As4CdGa4S (R3m) / HSE06+D3 / volume 22 Å³ per atom
Ho6InPd2 (Immm) / r²SCAN (remark: 4f moments left out) / net magnetic moment 0.0 μB per atom